Q: What does DFT (r2SCAN) give for Cu2CdSiSTe3 [Cm]?
A: The lowest optical phonon at the zone centre (negative if imaginary) is 47.88 cm⁻¹.